crystal	symmetry	method	result
In<sub>3</sub>Ag<sub>2</sub>NaS<sub>6</sub>	C2/m	PBEsol	average distance from Na to its 6 nearest neighbors 2.803 Å; average distance from Ag to its 6 nearest neighbors 2.740 Å
LiNa<sub>3</sub>C<sub>2</sub>O<sub>6</sub>	Cm	PBE	average distance from Na to its 6 nearest neighbors 2.472 Å; average distance from Li to its 6 nearest neighbors 2.327 Å